First-principles data

We ran DFT-r2SCAN on In<sub>2</sub>AlSb<sub>3</sub> (P3m1, trigonal) and found that its C33 is 92.24 GPa, its C44 is 22.33 GPa, its Poisson's ratio (Voigt–Reuss–Hill average) is 0.273, its Vickers hardness (empirical model) is 3.824 GPa, its polycrystalline P-wave velocity is 3.958 km/s and its transverse sound velocity v<sub>t</sub> of the polycrystalline aggregate is 2.212 km/s. We ran PW91 on wurtzite InP (P63mc) and found that its C33 is 119.3 GPa and its C44 is 25.86 GPa. When ordered Sc<sub>0.75</sub>Al<sub>0.25</sub>N (R-3m, rhombohedral) is calculated with DFT-r2SCAN, the C33 is 490.2 GPa, the C44 is 150.8 GPa, the Poisson's ratio (Voigt–Reuss–Hill average) is 0.214, the polycrystalline P-wave velocity is 10.12 km/s, the transverse sound velocity v<sub>t</sub> of the polycrystalline aggregate is 6.102 km/s and the Debye temperature Θ<sub>D</sub> from the average sound velocity is 912.5 K. When YAlO<sub>3</sub> (R3m, rhombohedral) is calculated with DFT-PBEsol, the C33 is 300.5 GPa, the C44 is 113.6 GPa, the Poisson's ratio (Voigt–Reuss–Hill average) is 0.309, the polycrystalline P-wave velocity is 7.869 km/s, the transverse sound velocity v<sub>t</sub> of the polycrystalline aggregate is 4.140 km/s and the Debye temperature Θ<sub>D</sub> from the average sound velocity is 606.9 K. Experimentally, YAlO3 (perovskite structure, Pnma) has a longitudinal speed of sound of 8.12 km/s (polycrystal) and a transverse speed of sound of 4.57 km/s (polycrystal).